First-principles data

We ran transition-state theory on r2SCAN+rVV10 on the reaction O-H* + Ru(tmm)(CO)3 → O-Ru(CO)3(tmm·H)* (Ru(tmm)(CO)3 = tricarbonyl(trimethylenemethane)ruthenium) at a full inhibitor layer of aniline (bound by aniline → C6H6N* + H*; 1.4 per nm²) on dried amorphous SiO2 with 1.4 × 10¹⁴ free OH/cm² and strained, exposed surface Si (1.45 nm² slab cell, gas phase at 10 Pa) (remark: not checked against measurements; a higher saddle may lie on the way; an unconfirmed saddle; one patch of a glass that a learned potential made; the slab has a lower form; with estimated vibrations) and found that its Arrhenius activation energy of the reaction from the adsorbed state (250 °C) is 1.12 eV, its log10 of the prefactor of the reaction from the adsorbed state in s⁻¹ (250 °C) is 12.4, its log10 of the rate constant of the reaction from the adsorbed state in s⁻¹ (250 °C) is 1.6, its log10 of the reverse rate constant in s⁻¹ (250 °C) is 2.4 and its log10 of the forward rate per site in s⁻¹, ignoring the reverse reaction (250 °C) is -6.4.